{"formula": "CuYMgAsP", "sg": "P3m1", "case": "superlattice with 2/2 periodicity", "xc": "HSE06", "computed band gap [eV]": 0.67}
{"formula": "Co3Nb2Ge", "sg": "P6_3/mmc", "xc": "WC", "N(E) within ~0.4 eV of EF [states/eV per atom]": 1.196}
{"formula": "EuFCl", "sg": "P4/nmm", "xc": "HSEsol", "largest local spin magnetic moment μ_spin [μ_B]": 6.733}
{"formula": "TiTaSi", "sg": "P4/nbm", "case": "superlattice with 2/2 periodicity", "xc": "r2SCAN+SOC", "N(E) within ~0.4 eV of EF [states/eV per atom]": 0.541}
{"formula": "TaSbRh6", "sg": "P4/mmm", "case": "superlattice with 2/2 periodicity", "xc": "HISS", "volume [Å^3/atom]": 14.4}
{"formula": "ScNaS2", "sg": "P3m1", "xc": "r2SCAN", "E_form [eV/atom]": -2.02}
{"formula": "Hg2ZnCdS4", "sg": "Cm", "case": "1 + 1 superlattice", "xc": "PBEsol", "E_form [eV/atom]": -0.43}
{"formula": "Hf3N", "sg": "R-3c", "xc": "r2SCAN", "volume [Å^3/atom]": 17.2}
{"formula": "In4AuAg", "sg": "P-6m2", "case": "superlattice with 1/1 periodicity", "xc": "optB88-vdW", "volume [Å^3/atom]": 24.1}
{"formula": "Ag3Cu3Ba4", "sg": "P2/m", "case": "superlattice with 1/1 periodicity", "xc": "PET-OMat-S (machine-learned potential)", "E_form [eV/atom]": -0.10}
{"formula": "MoTaN", "sg": "P4/nmm", "xc": "RPA@r2SCAN", "E_form [eV/atom]": -0.83}
{"formula": "AuAgSr2Ba2O4F2", "sg": "C2/m", "case": "superlattice with 4/4 periodicity", "xc": "PBEsol", "computed band gap [eV]": 2.28}